{"formula": "BeTe(110) on top of BP(110)", "xc": "r2SCAN+rVV10", "work of separation [J m⁻²]": 0.923, "shortest distance across the interface [Å]": 2.02, "dipole-induced potential shift at the interface [eV]": -1.07}
{"formula": "BaZrO₃(100) on top of Ba₂ZnO₃(001), coincidence cell 2", "xc": "r2SCAN+rVV10", "work of separation [J m⁻²]": 1.46, "shortest distance across the interface [Å]": 2.02, "dipole-induced potential shift at the interface [eV]": 0.745}
{"formula": "Al(100) on top of CaHCl(001)", "xc": "r2SCAN+rVV10", "remark": "this method failed a lab check: work of separation", "work of separation [J m⁻²]": 0.225}
{"formula": "NaScO₂(0001) on top of hexagonal GaN(0001)A", "xc": "r2SCAN+rVV10", "work of separation [J m⁻²]": 1.59, "shortest distance across the interface [Å]": 2.11, "dipole-induced potential shift at the interface [eV]": -4.58}